Simulation summary

Crystal; Symmetry; Theory; Formation energy [eV per atom]
TeSe3O; P1, No. 1; DFT-PBEsol; -0.21